Simulation summary

CdLaScO4 (I4mm) was studied in DFT-PBEsol, where its calculated density equals 6.021 g/cm³, its mean nearest-neighbour distance equals 2.029 Å, its cell parameter a equals 4.087 Å, its lattice parameter c equals 11.90 Å and its Cd-site bond length averaged over the 5 nearest neighbours equals 2.156 Å.
Cd1 Mg2 O3 (P3m1) was studied in DFT-PBEsol, where its calculated lowest direct band-gap energy E_dir equals 0.330 eV.